Simulation summary

formula  symmetry  theory  average distance from S to its 6 nearest neighbors [angstrom]
Ba₂SrMgS₄  P2/m, no. 10  DFT-HSE06  3.022